Computed values

We ran RPBE at r2SCAN's lattice on a nitrogen–sodium defect pair (N_O–Naᵢ) in low quartz (SiO₂) (q = +1, point group C1) and found that its interatomic distance d_N–Si from the defect N, averaged over 2 adjacent Si atoms is 1.730 Å.